Computed values

RPBE//rev-vdW-DF2 gives the dissociation of adsorbed Al(CH3)Br2 into adsorbed Al(CH3)Br and Br on Mo(111) (remark: this method puts whole depositions too far uphill) a surface reaction energy ΔE, each adsorbate in its own cell of -0.29 eV. ωB97X-D3(BJ) predicts that the transition state of the gas-phase abstraction reaction between InCl3 and SiH3 to give InCl2 and SiH3Cl (reaction path with 2S+1 = 2) has a length of the breaking In–Cl bond of 2.54 Å, a Mayer bond order (MBO) of the In–Cl bond being broken of 0.47, an interatomic distance R(Si-Cl) of the incipient bond of 2.37 Å and a Mayer's bond order for the nascent silicon-chlorine bond of 0.66. r2SCAN gives a Ga atom (with a share of the trapped electrons; neighbours O at 1.84, 1.89 and 1.90 Å; nearest metal In at 2.60 Å; 2.03 Å from the defect) at an O vacancy holding one H (charge -1; as H on metal; the missing O was bonded to 1 Ga and 3 Zn; nearest metals Zn at 2.0 Å, Ga at 2.0 Å, In at 2.1 Å, Zn at 2.8 Å and Ga at 2.9 Å) in InGaZnO4 (amorphous, quench rate = 3 K/ps) (remark: not checked against measurements; a learned potential made the glass; metals trap two of the electrons, and in HSE06 such forms are almost never as stable as charge +1; without the cell's charged background, about 0.2 eV higher per unit of positive charge; with the core hole its sign may differ) an initial-state ΔBE(Ga 1s) vs. the Ga mean in the defect-free film of -0.19 eV and a defect-induced initial-state shift in the Ga 1s binding energy of the same atom of 0.07 eV. r2SCAN predicts that an In atom (bonded to 6 O; 2.85 Å from the defect) at interstitial H (charge -1; as a hydroxyl; nearest metals Zn at 2.5 Å, In at 2.7 Å, Ga at 2.8 Å, In at 2.8 Å and In at 3.0 Å) in amorphous indium gallium zinc oxide with an atomic ratio of In:Ga:Zn = 1:3:2 (remark: such values missed their lab check, which had only other elements; a learned potential made the glass; metals trap two of the electrons, and in HSE06 such forms are almost never as stable as charge +1; includes a lasting rearrangement of the glass) has a ¹¹⁵In NMR quadrupolar coupling parameter C_Q of 115 MHz and an asymmetry parameter of the nuclear quadrupole interaction of 0.69. scalar-relativistic CCSD(T) gives an isolated pair of neutral Si and Lu atoms (lowest electronic state found, classical scattering by the repulsive part of the potential, by centre-of-mass energy) (remark: not checked against measurements) a momentum-transfer cross section at 100 eV of 3.94 Å², a momentum-transfer cross section at 300 eV of 2.39 Å² and a momentum-transfer cross section at 1000 eV of 1.22 Å². r²SCAN on HSE06 geometries predicts that interstitial H paired with a Mg-for-Si substitution in α-quartz silicon dioxide (P3221) (charge 0, spin 1/2, about C1 symmetry, nucleus: Mg with 4 O at 1.80 to 1.99 Å, part of the defect, 1.89 Å from the atom with the most spin) (remark: the isotropic part lacks core polarization) has an isotropic HFCC of magnesium-25 of 4.12 MHz and a ²⁵Mg axial hyperfine parameter b (A∥ = a + 2b) of 0.13 MHz. r²SCAN+rVV10 predicts that an unsupported 7-cation-layer Hf0.5Zr0.5O2 (011) slab cleaved from the antipolar Pbca phase (clean slab, Hf and Zr on alternating planes, indexed to a 10.0 × 5.2 × 5.1 Å bulk cell) (remark: the same calculation in HSE06 missed its lab check; the k-mesh can miss a band edge) has an ionization energy (IE) from the bulk VBM to the higher of the two faces' vacuum levels of 6.96 eV and an ionization energy from the bulk VBM at the surface with the lower vacuum level of 6.92 eV. ωB97M-V//r²SCAN+rVV10 predicts that the ligand transfer O* + PCl3 → O-PCl2* + Cl*, which hands Cl to a top Hf atom (originally bonded to 6 O) on clean (-111)-oriented slab of monoclinic HfO2 (1.31 nm² surface cell) (remark: not checked against measurements; the ligand ends on another atom) has an E(TS) − E(adsorbed state) of 0.05 eV, a transition state energy with respect to the separated reactants of -1.06 eV, a transition-state energy relative to the final state, E_TS − E_FS of 2.01 eV and an overall energy barrier (largest energy rise from any state to any later state) of 0.05 eV. harmonic transition-state theory on r²SCAN+rVV10//rev-vdW-DF2 predicts that the dissociation of adsorbed AlCl2 into adsorbed AlCl and Cl on Co(0001) (remark: the same calculation in rev-vdW-DF2 missed its lab check on barriers) has a log10 k_f(200 °C) in s⁻¹ of 12.3, a log10 k_f(300 °C) in s⁻¹ of 12.3, a log10 k_f(400 °C) in s⁻¹ of 12.3 and a common logarithm of the rate constant of the back reaction in s⁻¹ per site, at 300 °C and unit coverages of 9.1. r²SCAN+rVV10//rev-vdW-DF2 gives decomposition of surface-bound W(CO) to W* and CO* on Si-terminated tetragonal WSi2 (112) (remark: this method puts whole depositions too far uphill) a surface reaction energy ΔE, each adsorbate in its own cell of 1.52 eV. a mean-field microkinetic model on RPBE//rev-vdW-DF2 (worse than guessing on published processes) predicts that thermal ALD of Rh on Rh(211) using Rh(CH2CHCH2)3 and CH3OH (doses: 10 Pa for 2 s then 100 Pa for 10 s, with 5 s purges) (remark: this model missed its lab check; every site acts as a step edge in the model; the precursor already loosens a ligand as it lands; the model has no sink for the precursor's carbon, so any that stays limits growth; no growth of Rh, with solid C favoured; that may be false, as this functional puts deposition too far uphill; not yet steady) has a net Rh growth per cycle at 100 °C of 0.00 atoms/nm². B2GP-PLYP-D3(BJ)//ωB97X-D3(BJ) predicts that the gas-phase ion-pair process e⁻ + ZnF(OH) → ZnF⁺ + OH⁻ + e⁻ (remark: not checked against measurements) has a 0 K thermochemical limit for the reaction of 11.80 eV. r²SCAN+rVV10//rev-vdW-DF2 predicts that the dissociation of adsorbed HCOOH into adsorbed CHOH and O on Cu(111) (remark: not checked against measurements) has a surface reaction energy ΔE, each adsorbate in its own cell of 1.42 eV. r²SCAN+rVV10 gives the etch step (*Ge)(*GeH)2GeH + HF(g) + NH3(g) → (*Ge)(*GeH)2GeF + H2(g) + NH3(g) (HF replacing H, with NH3 as the proton's relay) on Ge(110):H (1 H per top Ge) (1.36 nm² surface cell) (remark: its k-points omit Γ, so the gap may be too wide) a computed pre-reaction bandgap of the thin slab with surface states of 2.13 eV, a computed thin-slab band gap including surface states at the transition state of 1.98 eV and a computed E_LUMO − E_HOMO of the reacted thin slab (surface states counted, any gas product removed) of 2.13 eV. ωB97M-V//r²SCAN+rVV10 gives the reaction O-H* + Mo(MeCp)(CO)2(NO) → O-Mo(CO)2(NO)* + MeCpH (Mo(MeCp)(CO)2(NO) = dicarbonyl(methylcyclopentadienyl)(nitrosyl)molybdenum) at a full inhibitor layer of acetic acid (bound by AcOH + OH* → C2H3O2* + H2O; 5.4 per nm²), less one molecule per cell, on amorphous Al2O3 film surface with an areal OH density of 7.2/nm² (1.11 nm² supercell) (remark: not checked against measurements; a higher saddle may lie on the way; an unconfirmed saddle; one patch of a glass that a learned potential made; the reference layer relaxed to a lower form; the slab has a lower form) an E_TS relative to the separated reactants of 2.24 eV, a surface reaction barrier starting from the adsorbed state of 3.30 eV and a transition-state energy difference between the inhibited and uninhibited surfaces (inhibited − uninhibited, each at its best site) of 1.62 eV. HSE06 gives w-Al0.75Sc0.25N:Y with Y at 2.08% of cation sites (fully relaxed, single Al35Sc12YN48 SQS, single domain) (remark: not checked against measurements) an e33 of 2.25 C m⁻², an e31 of -0.71 C m⁻², an e15 of -0.29 C m⁻² and an e31,f piezoelectric coefficient of a substrate-clamped film of -1.90 C m⁻². rev-vdW-DF2 predicts that Al(N(CH3)2)3I* → Al(N(CH3)2)3* + I* on the Al-terminated Al3Ti(110) surface (remark: this method missed its lab check) has an activation energy from the adsorbed reactant of 0.66 eV. rev-vdW-DF2 predicts that cyclo[CH(CH(CH3)2)CH2CH2CH(CH3)CH2CH2] adsorbed on Ru(10-11) (remark: this method missed its lab check on binding energies) has a free energy of adsorption with harmonic vibrational contributions at 200 °C and 10 Pa of -0.05 eV, a free energy of adsorption with harmonic vibrational contributions at 300 °C and 10 Pa of 0.22 eV and a free energy of adsorption with harmonic vibrational contributions at 400 °C and 10 Pa of 0.48 eV. a collision-limit estimate on ωB97M(2)//PBE0-D3(BJ) predicts that the gas-phase reaction AlF3(PMe3) → AlF3 + PMe3 (remark: not checked against measurements) has a log10(k∞,max/s⁻¹) at 200 °C of 2.0, a log10(k∞,max/s⁻¹) at 300 °C of 4.7 and a log10(k∞,max/s⁻¹) at 400 °C of 6.7. r²SCAN on HSE06 geometries gives a N vacancy in sinoite (disilicon dinitride oxide) (charge +2, spin 1/2, about C1 symmetry, nucleus: N with 3 Si at 1.69 to 1.74 Å, 1.69 Å from the atom with the most spin) (remark: this charge is never the stable one; in a test radical the isotropic part was over 25% off the all-electron value) a ¹⁴N Fermi contact hyperfine constant of 13.9 MHz and a dipolar hyperfine coupling T of ¹⁴N (A∥ = A_iso + 2T) of 3.06 MHz. rev-vdW-DF2 on r²SCAN+rVV10 geometries gives one Ar atom in fluorine-doped silicate glass (SiOF) with 7 at% F (Si36F8O68 supercell) (lowest-energy solute site in one amorphous cell, centred 3.15 Å from the nearest atom of the solute-free host, minimum solute–host separation r(Ar–F) = 3.17 Å) (remark: not checked against measurements; the glass is a bond-switching model) an E_sol (vs. free gas, < 0 if bound) of -0.25 eV. RPBE//rev-vdW-DF2 predicts that CH3CH(CH3)O(ads) on TiN(100), mixed N–Ti termination (surface cell area 1.07 nm²) (remark: not checked against measurements; the surface itself rearranges; at best metastable in rev-vdW-DF2; a forced packing, past saturation) has a ΔE_f per adsorbate at θ = 8.4 nm⁻² (ref. CH4(g), H2O(g), H2(g)) of 5.64 eV. optB88-vdW//r²SCAN+rVV10 predicts that the reaction C4H9S* → C4H8 + SH* at a full inhibitor layer of butanethiol (bound by BuSH + OH* → C4H9S* + H2O; 4.1 per nm²) on Mo native oxide, modeled as a-MoO3 with 4.1 OH/nm² (1.46 nm² supercell) (remark: r2SCAN+rVV10 missed its lab check on layers' densities and losses; its electronic state is in doubt; may be too low, as electrons probably enter the slab's coarsely sampled conduction band; one patch of a glass that a learned potential made) has an activation energy of 2.09 eV. CCSD(T)//ωB97X-D3(BJ) predicts that dissociative electron attachment to gas-phase ZnH(OH) yielding H⁻ and Zn(OH) (remark: not checked against measurements) has a 0 K thermochemical limit for the reaction of 2.77 eV.